PET-OMat-S (machine-learned potential) gives CoIrAl2 (I4/mmm) an atomic volume of 12.8 Å^3/atom.
r2SCAN+rVV10 gives InCr₂MoB₄ (Pmmm) a calculated band-gap energy of 0.00 eV.
MACE-MPA-0 (machine-learned potential) predicts that AuSr₂SbO₆ (C2/m) (remark: without LO-TO splitting) has a highest-frequency Γ mode without LO–TO splitting of 657 1/cm.
HSE06+D3 gives SnSe₂ (stannic selenide) (R3̄m) an isotropic shear modulus μ (Hill approximation) of 14.53 GPa, a Hill Young's modulus E_H of 36.49 GPa, a C11 of 106.9 GPa, a C12 of 26.21 GPa, a C13 of 6.40 GPa and a C33 of 17.03 GPa.
PET-OMAD-S (machine-learned potential) gives CuAg₉ (P4/m) (-1.5% biaxial strain in the (100) plane) a strain energy per atom of 3.231 meV atom⁻¹ and an average of the two in-plane principal stresses (tension taken as positive) of -2.112 GPa.
evGW0@PBEsol gives TiPb₂O₄ (I4/mmm) (at 12 GPa) a calculated band-gap energy of 2.05 eV.
r²SCAN predicts that Al₃Co₄Ni₂ (P3̄m1) has an enthalpy of formation of -0.22 eV atom⁻¹.
PBEsol+DMFT gives RhPbO₃ (P6₃/mmc) (on the lattice of BaRhO3) a largest long-lived d-shell local moment in the paramagnetic state of 0.220 Bohr magnetons, a maximum short-time (τ = 0) d-shell moment of 1.361 Bohr magnetons and a quasiparticle mass enhancement of 1.155.